## HfTaGaC (P-3m1, No. 164), (10-10)-oriented surface, 13.7 Å thick film
GGA-PBEsol results
surface energy γ: 2.89 J m-2

## CsO4Br (I41/amd), (001) surface, 11.1 Å film
r²SCAN results
surface energy γ: 0.11 J m-2

## Ca₃Mg₂Al (P4/mmm, No. 123), (110)-oriented surface, 5.4 Å thick film
PET-MAD-S 1.6 (machine-learned potential) results
surface energy γ: 0.63 J m-2

## MgCd₃SeTe₃ (P3m1, No. 156), (11-20)-oriented surface, 11.3 Å thick film
r²SCAN results
surface energy γ: 0.26 J m-2